Calculated properties

Task: estimate the r²SCAN+D3(BJ)-ATM result for AlInLi<sub>2</sub>S<sub>3</sub>Se (space group Cm).
Answer: CBM effective mass 0.28 mₑ

Q: What does DFT-r2SCAN give for F<sub>6</sub>MgTl<sub>2</sub>Zn (space group Fm-3m)?
A: The CBM effective mass is 0.47 mₑ.

Task: estimate the DFT-HSE06 result for Se<sub>4</sub>SnZn<sub>2</sub> (space group P-42m).
Answer: CBM effective mass 0.17 mₑ

Q: What does DFT-PBEsol give for BeHg<sub>2</sub>MgS<sub>6</sub>Zn<sub>2</sub> (space group Cm)?
A: The CBM effective mass is 0.17 mₑ.

Q: What does DFT-r2SCAN give for Ag<sub>2</sub>In<sub>2</sub>SSe<sub>4</sub>Zn (space group Cm)?
A: The CBM effective mass is 0.08 mₑ.

Q: What does HISS give for AgCaO<sub>4</sub>Sb (space group I-4) (remark: doubtful: it relaxed to a cell whose proportions differ from the given one's by over 8%)?
A: The CBM effective mass is 0.51 mₑ.

Q: What does optPBE-vdW give for LaGaIn2O6 (space group R-3)?
A: The CBM effective mass is 0.35 mₑ.

Q: What does DFT (LDA) give for Al<sub>4</sub>InSb<sub>5</sub> (space group Imm2) (remark: doubtful)?
A: The CBM effective mass is 0.29 mₑ.

Q: What does DFT-PBEsol give for cesium tellurate (space group I4/mmm) (remark: doubtful: it relaxed to a cell whose proportions differ from the given one's by over 8%)?
A: The CBM effective mass is 0.72 mₑ.

Q: What does MS1 give for I<sub>4</sub>Na<sub>2</sub>Sr (space group C2/m)?
A: The CBM effective mass is 0.66 mₑ.

Q: What does DFT-HSE06 give for B<sub>2</sub>Cu<sub>2</sub>STe<sub>3</sub> (space group C2)?
A: The CBM effective mass is 0.37 mₑ.

Task: estimate the SCAN+rVV10 result for Ag<sub>2</sub>Ba<sub>2</sub>Bi<sub>2</sub>SSe<sub>5</sub> (space group Pm).
Answer: CBM effective mass 0.33 mₑ

Q: What does DFT-PBEsol give for AsF<sub>5</sub>Rb<sub>2</sub> (space group I4mm) (remark: doubtful)?
A: The CBM effective mass is 3.49 mₑ.

Task: estimate the rMS-RPBEl result for MgZn3O2S2 (space group C2).
Answer: CBM effective mass 0.21 mₑ

Q: What does DFT-r2SCAN give for ClHNa<sub>2</sub>O (space group P2<sub>1</sub>/m)?
A: The CBM effective mass is 0.44 mₑ.

Q: What does HISS give for Cu<sub>4</sub>GeHg<sub>2</sub>S<sub>8</sub>Si (space group Pm)?
A: The CBM effective mass is 0.22 mₑ.

Q: What does DFT-r2SCAN give for Hg<sub>2</sub>Mg<sub>2</sub>S<sub>3</sub>Se (space group Pmm2)?
A: The CBM effective mass is 0.16 mₑ.

Q: What does DFT (LDA) give for Ba<sub>2</sub>Li<sub>2</sub>S<sub>5</sub>Zr (space group C2/m)?
A: The CBM effective mass is 0.50 mₑ.

Task: estimate the SCAN+rVV10 result for YTeF (space group P63mc).
Answer: CBM effective mass 1.14 mₑ

Q: What does DFT-PBEsol give for CuGeS<sub>4</sub>Sc (space group I-4)?
A: The CBM effective mass is 1.15 mₑ.

Q: What does r²SCAN-L give for LiNSSr<sub>2</sub> (space group P4/mmm)?
A: The CBM effective mass is 0.28 mₑ.

Task: estimate the DFT (LDA) result for Cs<sub>2</sub>F<sub>6</sub>Li<sub>3</sub>Na (space group C2).
Answer: CBM effective mass 0.52 mₑ

Q: What does DFT (LDA) give for MgHg3S4 (space group P-43m)?
A: The CBM effective mass is 0.07 mₑ.

Q: What does DFT-PBEsol give for BaMgS2 (space group Cmcm)?
A: The CBM effective mass is 0.47 mₑ.

Q: What does DFT-HSE06 give for BiIrP (space group P2<sub>1</sub>/c)?
A: The CBM effective mass is 0.33 mₑ.

Task: estimate the DFT-HSE06 result for AgSSeY (space group R-3m).
Answer: CBM effective mass 0.32 mₑ

Task: estimate the DFT-r2SCAN result for BiCoTi (space group F-43m).
Answer: CBM effective mass 1.95 mₑ

Task: estimate the WC result for AlB2PAs2 (space group Imm2).
Answer: CBM effective mass 0.34 mₑ

Task: estimate the optB88-vdW result for Cu3VSe3Te (space group R3m).
Answer: CBM effective mass 1.58 mₑ

Q: What does LMBJ give for Mg<sub>3</sub>O<sub>5</sub>Zn<sub>2</sub> (space group R-3m)?
A: The CBM effective mass is 0.41 mₑ.

Q: What does DFT-PBEsol give for BeZn3Hg2S5Se (space group Cm)?
A: The CBM effective mass is 0.12 mₑ.

Task: estimate the r²SCAN+rVV10 result for As<sub>3</sub>ScSe<sub>2</sub>Te<sub>4</sub> (space group R3m).
Answer: CBM effective mass 0.13 mₑ